First-principles data

Q: What does SCAN+rVV10 give for F on the O site (site 1 of 2) in La₆CN₂O₃ in C2/m, monoclinic (16.7% F)?
A: The electronic DOS in a window of about ±0.4 eV centered on the Fermi energy is 0.282 states/eV per atom.

Q: What does r2SCAN+D3(BJ) give for Ru on the Rh site (site 1 of 4) in Mg₂Rh₉Zn in P4/mmm, tetragonal (1 in 36)?
A: The electronic DOS in a window of about ±0.4 eV centered on the Fermi energy is 1.040 states/eV per atom.

Task: estimate the DFT (PBEsol) result for Cu on the Ni site (next to 3 B and 10 Ni) in trinickel boride in P1, triclinic (1 in 24).
Answer: electronic DOS in a window of about ±0.4 eV centered on the Fermi energy 0.833 states/eV per atom

Q: What does DFT (LDA) give for a neutral Ni-on-As antisite (site 2 of 3) in Ca2Pd3NiAs4 in P-4m2 (30-atom cell)?
A: The electronic DOS in a window of about ±0.4 eV centered on the Fermi energy is 0.562 states/eV per atom.

Q: What does OFR2 give for a neutral vacancy on the vanadium sublattice in VMo in Fd3̄m, cubic (32-atom cell)?
A: The electronic DOS in a window of about ±0.4 eV centered on the Fermi energy is 0.946 states/eV per atom.

Task: estimate the SOGGA result for Ag₆InSb in P6̄m2, hexagonal.
Answer: electronic DOS in a window of about ±0.4 eV centered on the Fermi energy 0.287 states/eV per atom

Task: estimate the DFT (PBEsol) result for La₁₂Ag₂AuZn₆Al₃ in C2/m, monoclinic.
Answer: electronic DOS in a window of about ±0.4 eV centered on the Fermi energy 0.903 states/eV per atom and La₄AgZn₂Al–La₄AuZn₂Al mixing energy (C2/m endmembers as reference) -0.815 meV atom⁻¹

Task: estimate the r2SCAN+SOC result for Sr₃Pt₄Zn₄ in Immm, orthorhombic (remark: doubtful).
Answer: electronic DOS in a window of about ±0.4 eV centered on the Fermi energy 0.342 states/eV per atom

Task: estimate the hybrid DFT (HSE06) result for a neutral vacancy on the Sc sublattice (next to 4 Hf, 4 Mg and 4 Sc) in Mg₃Sc₄Hf in P4/mmm, tetragonal (32-atom cell).
Answer: electronic DOS in a window of about ±0.4 eV centered on the Fermi energy 0.689 states/eV per atom

Task: estimate the optB88-vdW result for a neutral Mg interstitial in MgY2Sc in P4mm (32-atom cell).
Answer: electronic DOS in a window of about ±0.4 eV centered on the Fermi energy 1.372 states/eV per atom

Q: What does DFT (r2SCAN) give for Ru substituting for Cr (12-fold site) in Cr in Pm-3n (1 in 32)?
A: The electronic DOS in a window of about ±0.4 eV centered on the Fermi energy is 0.784 states/eV per atom.

Task: estimate the DFT (PBEsol) result for Ti₂Nb₃Ta₂C₇ in Cm, monoclinic.
Answer: electronic DOS in a window of about ±0.4 eV centered on the Fermi energy 0.330 states/eV per atom

Task: estimate the HISS result for Al on the Mg site (next to 4 Ag and 4 Mg) in Mg₂LaAg in F4̄3m, cubic (1 in 16).
Answer: electronic DOS in a window of about ±0.4 eV centered on the Fermi energy 0.433 states/eV per atom

Q: What does MS-PBEl give for a neutral vacancy on the Ge sublattice (site 3 of 7) in Ge₇Si₃C₄ in Cm, monoclinic (42-atom cell)?
A: The electronic DOS in a window of about ±0.4 eV centered on the Fermi energy is 0.200 states/eV per atom.

Task: estimate the DFT (PBEsol) result for a neutral N vacancy (site 2 of 4) in ZrTi4NbN6 in P2/m (24-atom cell).
Answer: electronic DOS in a window of about ±0.4 eV centered on the Fermi energy 0.444 states/eV per atom

Task: estimate the DFT (PBEsol) result for Sc₃MnCu₂Pb₃ in Amm2, orthorhombic.
Answer: electronic DOS in a window of about ±0.4 eV centered on the Fermi energy 0.598 states/eV per atom, spin polarisation in the vicinity of the Fermi level -41.39 % and max. atomic spin moment ms 3.537 μ_B

Q: What does vdW-DF-cx give for Sr₂Pd₃AgBi₄ in P4̄m2, tetragonal?
A: The electronic DOS in a window of about ±0.4 eV centered on the Fermi energy is 0.436 states/eV per atom.

Q: What does r2SCAN+D3(BJ)-ATM give for As substituting for P in LaPt2SnP in Cmme (1 in 6) (remark: doubtful: the average over energy may be far from the value at the Fermi level itself, and can even change the other way)?
A: The electronic DOS in a window of about ±0.4 eV centered on the Fermi energy is 0.449 states/eV per atom.

Task: estimate the r2SCAN+SOC result for a neutral vacancy on the Si sublattice in SrRhGe₂Si in I4mm, tetragonal (45-atom cell).
Answer: electronic DOS in a window of about ±0.4 eV centered on the Fermi energy 0.364 states/eV per atom

Q: What does hybrid DFT (HSE06) give for Ni on the Pt site (4-fold site) in Ca₂Pt₃AlSi₄ in C222, orthorhombic (1 in 9)?
A: The electronic DOS in a window of about ±0.4 eV centered on the Fermi energy is 0.293 states/eV per atom.

Task: estimate the hybrid DFT (HSE06) result for a neutral N interstitial in VIr7 in Fm-3m (32-atom cell).
Answer: electronic DOS in a window of about ±0.4 eV centered on the Fermi energy 0.573 states/eV per atom

Task: estimate the DFT (PBEsol) result for a neutral Ru antisite on the P site in YbRu₂P₂ in I4/mmm, tetragonal (25-atom cell) (remark: doubtful: the average over energy may be far from the value at the Fermi level itself, and can even change the other way).
Answer: electronic DOS in a window of about ±0.4 eV centered on the Fermi energy 2.209 states/eV per atom

Q: What does hybrid DFT (HSE06) give for In substituting for Pd in Ba3Sr2Pd in Immm (16.7% In)?
A: The electronic DOS in a window of about ±0.4 eV centered on the Fermi energy is 0.942 states/eV per atom.

Task: estimate the HSEsol result for Sb substituting for Sn (site 1 of 2) in SnGe3Si in R3m (1 in 6).
Answer: electronic DOS in a window of about ±0.4 eV centered on the Fermi energy 0.178 states/eV per atom